Calculated properties

* La3BiS6 (space group R-3), at 300 K: r2SCAN+rVV10 cubic forces at classical thermal displacements percent of harmonic 19, four phonon percent of heat carrying phonons scattering 5, tunnelling percent of conductivity 9
* Ca2CuAl3 (space group P63/mmc): r2SCAN meta-GGA plasma energy (a) 3.9 eV, plasma energy (c) 3.0 eV
* Y3NTe3 (space group P21/c), electrons: r2SCAN + spin-orbit coupling Seebeck coefficient at 900 K (doping 1e+18 per cm³) -701 μV/K, Seebeck coefficient at 900 K (doping 1e+19 per cm³) -509 μV/K, Seebeck coefficient at 900 K (doping 1e+20 per cm³) -313 μV/K, Seebeck coefficient at 900 K (doping 1e+21 per cm³) -126 μV/K
* ZnPd3O6 (space group Cmmm): r2SCAN meta-GGA calculated least direct gap 0.35 eV
* Er2Ti2O7 (space group Fd-3m): r2SCAN meta-GGA mean phonon frequency (Er) 106 cm-1, mean phonon frequency (Ti) 279 cm-1, mean phonon frequency (O) 426 cm-1
* TlPbI3 (space group Cmcm), holes: r2SCAN + spin-orbit coupling highest power factor over relaxation time (300 K) 8.7 ×10¹⁰ W/(m K² s), highest power factor over relaxation time (600 K) 16 ×10¹⁰ W/(m K² s), highest power factor over relaxation time (900 K) 20 ×10¹⁰ W/(m K² s)
* Dy2Be2GeO7 (space group P-421m), at 600 K: r2SCAN meta-GGA lattice thermal conductivity within one 100 nm grain (a) 2.2 W/(m K), lattice thermal conductivity within one 100 nm grain (b) 2.2 W/(m K), lattice thermal conductivity within one 100 nm grain (c) 2.1 W/(m K)
* AuV3O9 (space group C2/c): r2SCAN meta-GGA (remark: without LO-TO splitting) highest zone-center phonon frequency 1059 cm⁻¹
* CaYAl3O7 (space group P21): r2SCAN meta-GGA (remark: signs depend on the cell's orientation) piezoelectric stress coefficient (e34) 0.00 C/m², piezoelectric stress coefficient (e36) 0.95 C/m²
* ordered FeSe0.5S0.5 (space group P4mm), at 300 K: r2SCAN+rVV10 median free path (heat carriers) 41 nm, median speed (heat carriers) 2.1 km/s, median lifetime (heat carriers) 17 ps
* In4GeS3 (space group I4/mmm), electrons: HSE06 + spin-orbit coupling Seebeck coefficient at 900 K (doping 1e+18 per cm³) -8 μV/K, Seebeck coefficient at 900 K (doping 1e+19 per cm³) -8 μV/K, Seebeck coefficient at 900 K (doping 1e+20 per cm³) -7 μV/K, Seebeck coefficient at 900 K (doping 1e+21 per cm³) -5 μV/K
* LuRhAl (space group Pnma): r2SCAN meta-GGA resistivity at 300 K (a) 35 μΩ cm, resistivity at 300 K (b) 25 μΩ cm, resistivity at 300 K (c) 110 μΩ cm